RPBE predicts that Ag substituting for Cu at the (112)[1-10] symmetric tilt grain boundary in θ-CuAl2 (1.21 solute atoms per nm²) (remark: not checked against measurements; may include another fault beside the boundary; a lower structure may exist) has a segregation energy from the same sort of site in bulk CuAl2 (negative if bound) (most stable site) of -0.37 eV.